{"formula": "gas-phase dissociative electron attachment e⁻ + Ta(NEt)Cl3 → TaCl3 + NEt⁻", "xc": "ωB97M-V//ωB97X-D3(BJ)", "remark": "not checked against measurements; a ground state's spin is unsure; spin-contaminated", "0 K thermochemical limit for the reaction [eV]": 5.72}
{"formula": "AlCl⁻ + H2O⁺ ion-pair channel of gas-phase AlCl(OH2) under electron impact", "xc": "r2SCAN-D4//ωB97X-D3(BJ)", "remark": "not checked against measurements", "0 K thermochemical limit for the reaction [eV]": 12.37}
{"formula": "GeH3 + H⁻ channel of DEA to gaseous GeH4", "xc": "CCSD(T)//ωB97X-D3(BJ)", "remark": "not checked against measurements", "0 K thermochemical limit for the reaction [eV]": 2.88}
{"formula": "gas-phase dissociative electron attachment e⁻ + TaEtCl4 → TaCl4 + C2H5⁻", "xc": "ωB97M-V//ωB97X-D3(BJ)", "remark": "not checked against measurements", "0 K thermochemical limit for the reaction [eV]": 2.40}
{"formula": "the gas-phase ion-pair formation e⁻ + YCl2(OiPr) → YCl(OiPr)⁺ + Cl⁻ + e⁻", "xc": "ωB97M-V//ωB97X-D3(BJ)", "remark": "not checked against measurements", "0 K thermochemical limit for the reaction [eV]": 7.62}
{"formula": "electron-attachment-induced fragmentation of vapor-phase CHF2O into HCOF⁻ and neutral F", "case": "parent molecule: difluoromethoxy radical", "xc": "B2GP-PLYP-D3(BJ)//ωB97X-D3(BJ)", "remark": "not checked against measurements", "0 K thermochemical limit for the reaction [eV]": 1.62}
{"formula": "the gas-phase ion-pair formation e⁻ + SiN → Si⁻ + N⁺ + e⁻", "case": "parent molecule: silicon mononitride", "xc": "r2SCAN-D4//ωB97X-D3(BJ)", "remark": "not checked against measurements", "0 K thermochemical limit for the reaction [eV]": 17.80}
{"formula": "gas-phase dissociative ionization e⁻ + GeCp2 → GeCp⁺ + Cp + 2 e⁻", "xc": "B2GP-PLYP-D3(BJ)//ωB97X-D3(BJ)", "remark": "not checked against measurements", "0 K thermochemical limit for the reaction [eV]": 7.90}
{"formula": "gas-phase dissociative electron attachment e⁻ + SnMe3(NEt2) → SnMe3⁻ + NEt2", "xc": "PBE0-D3(BJ)//ωB97X-D3(BJ)", "remark": "not checked against measurements", "0 K thermochemical limit for the reaction [eV]": 1.06}
{"formula": "the gas-phase dissociative ionization e⁻ + Ta(NtBu)(NH2)3 → Ta(NH2)3⁺ + NtBu + 2 e⁻", "xc": "r2SCAN-D4//ωB97X-D3(BJ)", "remark": "not checked against measurements", "0 K thermochemical limit for the reaction [eV]": 11.47}
{"formula": "electron-induced heterolytic cleavage GeH2F2 → GeHF2⁺ + H⁻ in the gas phase", "xc": "r2SCAN-D4//ωB97X-D3(BJ)", "remark": "not checked against measurements", "0 K thermochemical limit for the reaction [eV]": 11.80}
{"formula": "gas-phase dissociative ionization e⁻ + MoCpH(CO) → MoCp(CO)⁺ + H + 2 e⁻", "xc": "PBE0-D3(BJ)//ωB97X-D3(BJ)", "remark": "not checked against measurements", "0 K thermochemical limit for the reaction [eV]": 9.00}
{"formula": "the gas-phase dissociative ionization e⁻ + CoFCl2 → CoFCl⁺ + Cl + 2 e⁻", "xc": "r2SCAN-D4//ωB97X-D3(BJ)", "remark": "not checked against measurements", "0 K thermochemical limit for the reaction [eV]": 12.82}
{"formula": "the gas-phase dissociative electron attachment e⁻ + CHBr3 → CHBr2 + Br⁻", "xc": "PBE0-D3(BJ)//ωB97X-D3(BJ)", "remark": "not checked against measurements", "0 K thermochemical limit for the reaction [eV]": -0.78}
{"formula": "the gas-phase dissociative electron attachment e⁻ + FeH2(CO)4 → FeH(CO)4 + H⁻", "xc": "ωB97M-V//ωB97X-D3(BJ)", "remark": "not checked against measurements", "0 K thermochemical limit for the reaction [eV]": 2.00}
{"formula": "the gas-phase dissociative ionization e⁻ + MoMeF → MoF + CH3⁺ + 2 e⁻", "xc": "ωB97M-V//ωB97X-D3(BJ)", "remark": "not checked against measurements", "0 K thermochemical limit for the reaction [eV]": 12.17}
{"formula": "gas-phase dissociative ionization e⁻ + ZnMe(dmae) → ZnMe + dmae⁺ (rearranged) + 2 e⁻", "case": "dmae: 2-dimethylaminoethoxo", "xc": "B2GP-PLYP-D3(BJ)//ωB97X-D3(BJ)", "remark": "not checked against measurements", "0 K thermochemical limit for the reaction [eV]": 9.05}
{"formula": "gas-phase dissociative electron attachment e⁻ + SeMe(iPr) → SeMe + iPr⁻", "xc": "CCSD(T)//ωB97X-D3(BJ)", "remark": "not checked against measurements", "0 K thermochemical limit for the reaction [eV]": 2.79}
{"formula": "gas-phase dissociative ionization e⁻ + pyrrolidine → NC4H8 + H⁺ + 2 e⁻", "xc": "ωB97M-V//ωB97X-D3(BJ)", "0 K thermochemical limit for the reaction [eV]": 17.28}
{"formula": "GeF(NH2)2 + F⁻ channel of DEA to gaseous GeF2(NH2)2", "xc": "r2SCAN-D4//ωB97X-D3(BJ)", "remark": "not checked against measurements", "0 K thermochemical limit for the reaction [eV]": 2.15}
{"formula": "gas-phase dissociative electron attachment e⁻ + OsMe → Os⁻ + CH3", "xc": "CCSD(T)//ωB97X-D3(BJ)", "remark": "not checked against measurements", "0 K thermochemical limit for the reaction [eV]": 1.45}
{"formula": "reaction TaBr2(g) + e⁻ → TaBr⁺(g) + Br(g) + 2e⁻", "xc": "ωB97M-V//ωB97X-D3(BJ)", "remark": "not checked against measurements; a ground state's spin is unsure", "0 K thermochemical limit for the reaction [eV]": 11.71}
{"formula": "AlH2⁻ + H2O⁺ ion-pair channel of gas-phase AlH2(OH2) under electron impact", "xc": "CCSD(T)//ωB97X-D3(BJ)", "remark": "not checked against measurements", "0 K thermochemical limit for the reaction [eV]": 12.05}
{"formula": "the gas-phase dissociative electron attachment e⁻ + RuI2(CO)4 → RuI(CO)4⁻ + I", "xc": "B2GP-PLYP-D3(BJ)//ωB97X-D3(BJ)", "remark": "not checked against measurements", "0 K thermochemical limit for the reaction [eV]": -0.84}